Calculations on the reaction O-H* + ZrCp(NMe2)3 → O-Zr(C5H5)(NMe2)2* + HNMe2 (first ligand exchange) on hydroxylated monoclinic-phase HfO2(-111) slab with 2.3 on-top OH, 2.3 bridging OH and 2.3 H2O per nm² (1.31 nm² supercell) with transition-state theory on HSE06-D3(BJ)//r²SCAN+rVV10 (remark: r2SCAN+rVV10 missed its lab check on barriers) yield a log10 of the rate constant of crossing the barrier in s⁻¹ (from the adsorbed state, 100 °C) of 10.3, a log10 of the rate constant of crossing the barrier in s⁻¹ (from the adsorbed state, 200 °C) of 10.9, a log10 of the rate constant of crossing the barrier in s⁻¹ (from the adsorbed state, 300 °C) of 11.3 and a log10 of the rate constant of crossing the barrier in s⁻¹ (from the adsorbed state, 400 °C) of 11.6.
Calculations on the reaction O-H* + FeCp2 → O-Fe(C5H5)* + CpH (first ligand exchange) on hydroxylated α-cristobalite SiO2(101) with 4.9 single silanols per nm² (1.63 nm² supercell) with transition-state theory on ωB97M-V//r²SCAN+rVV10 (remark: r2SCAN+rVV10 missed its lab check on barriers; a higher saddle may lie on the way; a spin crossing wasn't calculated; a structure isn't fully relaxed; its electronic state is in doubt; the path was followed in a higher electronic state) yield a log10 of the rate constant of crossing the barrier in s⁻¹ (from the adsorbed state, 100 °C) of -13.0, a log10 of the rate constant of crossing the barrier in s⁻¹ (from the adsorbed state, 200 °C) of -7.4, a log10 of the rate constant of crossing the barrier in s⁻¹ (from the adsorbed state, 300 °C) of -3.8 and a log10 of the rate constant of crossing the barrier in s⁻¹ (from the adsorbed state, 400 °C) of -1.3.
With transition-state theory on rev-vdW-DF2//r²SCAN+rVV10, we obtain for the reaction P(SiH3)3(g) → P(SiH3)2* + SiH3* (dissociative adsorption; the two halves go to facing atoms of two dimer rows) at whichever two nearby dimer atoms give the lowest path (bare Ge and bare Ge) on bare Ge(001)-2×1 surface (2.56 nm² supercell) (remark: r2SCAN+rVV10 missed its lab check on barriers) a log10 of the rate constant of crossing the barrier in s⁻¹ (from the adsorbed state, 300 °C) of 9.0, a log10 of the rate constant of crossing the barrier in s⁻¹ (from the adsorbed state, 400 °C) of 9.4 and a log10 of the rate constant of crossing the barrier in s⁻¹ (from the adsorbed state, 500 °C) of 9.7.
With transition-state theory on rev-vdW-DF2//r²SCAN+rVV10, we obtain for the reaction OH* + H* → H2O(g) (recombinative desorption) at an adatom and the nearest rest atom (N-H and Ga-OH) on GaN(0001)-(2×2) with N_ad atoms on an otherwise H-covered surface (1.05 nm² supercell) (remark: r2SCAN+rVV10 missed its lab check on barriers; the products lie above the transition state; the saddle may be that of another motion) a log10 of the rate constant of crossing the barrier in s⁻¹ (700 °C) of 0.3, a log10 of the rate constant of crossing the barrier in s⁻¹ (900 °C) of 2.4 and a log10 of the rate constant of crossing the barrier in s⁻¹ (1100 °C) of 4.0.
With transition-state theory on r²SCAN+rVV10, we obtain for the etch step (*GeH)(*Si)2Si(OH) + H2O(g) → (*Si)2Si(OH)2 + *GeH2 (H2O breaking the Si-Ge dimer bond) on hydrogen-passivated Si0.5Ge0.5(100)-2×1 surface with a single H bonded to every dimer atom (reacting Si initially bonded to O (1.66 Å), Si (2.35 Å), Si (2.36 Å) and Ge (2.47 Å), breaking the 2.47 Å bond, cell area 1.22 nm²) (remark: this method missed its lab check on barriers; one random arrangement of the alloy) a log10 of the rate constant of crossing the barrier in s⁻¹ (from the adsorbed state, 25 °C) of -8.0, a log10 of the rate constant of crossing the barrier in s⁻¹ (from the adsorbed state, 250 °C) of 0.3 and a log10 of the rate constant of crossing the barrier in s⁻¹ (from the adsorbed state, 600 °C) of 4.7.
With transition-state theory on rev-vdW-DF2//r²SCAN+rVV10, we obtain for the reaction TiCl4 → TiCl3* + Cl* (dissociative adsorption) on bare TiO2 anatase (101) (cell area 1.16 nm²) (remark: r2SCAN+rVV10 missed its lab check on barriers) a log10 of the rate constant of crossing the barrier in s⁻¹ (from the adsorbed state, 100 °C) of 10.6, a log10 of the rate constant of crossing the barrier in s⁻¹ (from the adsorbed state, 200 °C) of 11.3, a log10 of the rate constant of crossing the barrier in s⁻¹ (from the adsorbed state, 300 °C) of 11.7 and a log10 of the rate constant of crossing the barrier in s⁻¹ (from the adsorbed state, 400 °C) of 12.0.
Calculations on the etch step (*N)2(*NH)Si(OCH3) + HCl(g) → (*N)2(*NH)SiCl + CH3OH(g) (HCl replacing OCH3) on β-phase Si3N4 (0001) surface functionalized with NH2 at 6.0 groups/nm² and NH at 6.0 groups/nm² (cell area 1.50 nm²) with transition-state theory on RPBE//r²SCAN+rVV10 (remark: r2SCAN+rVV10 missed its lab check on barriers; a higher saddle may lie on the way; a proton is already shared or passed in the adsorbed state; the saddle may be that of another motion) yield a log10 of the rate constant of crossing the barrier in s⁻¹ (from the adsorbed state, 25 °C) of -19.1, a log10 of the rate constant of crossing the barrier in s⁻¹ (from the adsorbed state, 250 °C) of -5.0 and a log10 of the rate constant of crossing the barrier in s⁻¹ (from the adsorbed state, 600 °C) of 2.5.
With transition-state theory on HSE06-D3(BJ)//r²SCAN+rVV10, we obtain for the etch step (*Si)2(*SiCl)SiCl + Cl(g) → (*Si)(*SiCl)SiCl2 + *Si• (Cl• breaking the Si-Si back bond; biaxially strained by +2%) on Si(100)-(2×1) surface with every surface dimer terminated by one Cl per atom (1.23 nm² supercell) (remark: this method missed its lab check on barriers; a barrierless path may exist; semilocal DFT tends to lower or remove radicals' barriers; the saddle may be that of another motion) a log10 of the rate constant of crossing the barrier in s⁻¹ (from the adsorbed state, 25 °C) of 11.1 and a log10 of the rate constant of crossing the barrier in s⁻¹ (from the adsorbed state, 250 °C) of 11.5.
Calculations on the reaction AsH3(g) → AsH2* + H* (dissociative adsorption; AsH2 goes to the Al atom and H to the N atom) at two top atoms that face each other across a trough (bare Al and bare N) on clean AlN(10-10) (1.23 nm² cell) with transition-state theory on HSE06-D3(BJ)//r²SCAN+rVV10 (remark: r2SCAN+rVV10 missed its lab check on barriers) yield a log10 of the rate constant of crossing the barrier in s⁻¹ (from the adsorbed state, 1100 °C) of 12.2, a log10 of the rate constant of crossing the barrier in s⁻¹ (from the adsorbed state, 1350 °C) of 12.4 and a log10 of the rate constant of crossing the barrier in s⁻¹ (from the adsorbed state, 1600 °C) of 12.5.
With transition-state theory on ωB97M-V//r²SCAN+rVV10, we obtain for the reaction O-WCl4* + H2O → O-WCl3(OH)* + HCl (co-reactant's ligand exchange; following O-H* + WCl5 → O-WCl4* + HCl; the grafted W is bonded to one O of the surface) on hydroxylated α-Al2O3(0001) surface (15.3 bridging OH nm⁻²) (1.37 nm² supercell) (remark: r2SCAN+rVV10 missed its lab check on barriers) a log10 of the rate constant of crossing the barrier in s⁻¹ (from the adsorbed state, 300 °C) of 3.8 and a log10 of the rate constant of crossing the barrier in s⁻¹ (from the adsorbed state, 400 °C) of 5.1.
Calculations on the reaction H2O → OH* + H* (dissociative adsorption) on clean copper (100) surface (1.01 nm² supercell) with transition-state theory on r²SCAN+rVV10 (remark: this method missed its lab check on barriers) yield a log10 of the rate constant of crossing the barrier in s⁻¹ (from the adsorbed state, 300 °C) of 5.7 and a log10 of the rate constant of crossing the barrier in s⁻¹ (from the adsorbed state, 400 °C) of 6.6.
With transition-state theory on r²SCAN+rVV10, we obtain for the reaction Cl* + AlMe2* → AlMe2Cl (ligand's removal by a reducing agent's fragment; following AlMe2Cl → AlMe2* + Cl*; the grafted Al is bonded to three Rh of the surface) on bare Rh(111) (0.99 nm² cell) (remark: not checked against measurements; r2SCAN+rVV10's magnetism here may be an artefact; the products lie above the transition state) a log10 of the rate constant of crossing the barrier in s⁻¹ (100 °C) of 9.1, a log10 of the rate constant of crossing the barrier in s⁻¹ (200 °C) of 9.8, a log10 of the rate constant of crossing the barrier in s⁻¹ (300 °C) of 10.3 and a log10 of the rate constant of crossing the barrier in s⁻¹ (400 °C) of 10.6.